DFT results

We ran TASK on oxygen vacancy near the a-ZrO2/a-SiO2 interface (0.3 Å into the a-ZrO2 from interface 1) (remark: one site in one model; a lower structure may be missing; the same calculation in HSE06 missed its lab check) and found that its (+2/0) charge transition level above the a-ZrO2 VBM is 3.03 eV.
We ran HSE06 on oxygen vacancy near the a-ZrO2/a-Al2O3 interface (distance to interface 1 = 5.2 Å, in a-Al2O3, Al coordination number 3) (remark: one site in one model; a metastable level; this method missed its lab check) and found that its (+1/0) charge transition level above the a-ZrO2 VBM is 2.37 eV, its E_c − E(+1/0), amorphous ZrO2 is 2.69 eV, its (+1/0) charge transition level above the a-Al2O3 VBM is 2.24 eV and its E_c − E(+1/0), amorphous Al2O3 is 3.20 eV.